Calculated properties

NbNiB in Cmcm by r²SCAN → real part ε1 of the complex permittivity for 633 nm light 5.0, ε″(633 nm) 26
HfCuGa in P63mc by r²SCAN → real part ε1 of the complex permittivity for 633 nm light -0.65, ε″(633 nm) 20
TaCo3B2 in P6/mmm by r²SCAN → real part ε1 of the complex permittivity for 633 nm light -4.1, ε″(633 nm) 22
LaZn9Ga3 in C2/m by r²SCAN → real part ε1 of the complex permittivity for 633 nm light -24, ε″(633 nm) 38